First-principles data

[r2SCAN] ZB GaAs, As vacancy paired with a B substitutional on Ga, charge +3 (remark: such values missed their lab check, which had only other elements; one k-point can split like atoms by about 0.3 eV): initial-state Ga 2p binding-energy shift from the perfect crystal (mean over 3 atoms 3.8 Å from the defect's centre) = 1.23 eV, initial-state Ga 2p binding-energy shift from the perfect crystal (mean over 6 atoms 4.0 Å from the defect's centre) = 0.75 eV, initial-state Ga 2p binding-energy shift from the perfect crystal (mean over 3 atoms 4.8 Å from the defect's centre) = 0.58 eV